Simulation summary

HSE06 predicts that a regular As-As bond with added H near the interface of Al2O3 on As-terminated In0.5Ga0.5As(001) (1.2 Å into the In0.5Ga0.5As from interface 1, the upper As-terminated (001) face of In0.5Ga0.5As against Al2O3) (remark: one site in one model; one charge is only metastable; includes a wider rearrangement of the stack; this method missed its lab check) has a +2/+1 CTL relative to the In0.5Ga0.5As VBM of -0.93 eV.